First-principles data

| crystal | symmetry | case | method | mean electron effective mass [electron masses] | measured |
|---|---|---|---|---|---|
| ordered Ge0.5Si0.5O2 | P2 | - | DFT (LDA) | 0.63 | - |
| Na3H6TaO7 | R3 | - | DFT-PBE | 0.55 | - |
| Rb4HgP2 | R-3m | on the lattice of K4HgP2 | DFT (LDA) | 0.28 | - |
| SiO2 | P6222 | -2% biaxial strain in the (11-20) plane | DFT-r2SCAN | 0.53 | SiO2 (amorphous): electron mass 0.5 m_e (film, tunnelling effective mass, thermally grown thin oxide, Fowler-Nordheim tunnelling) |